DFT results

rev-vdW-DF2 predicts that ilmenite-type ZnSnO3 in R-3 has a magnetic moment of 0.00 μB/atom.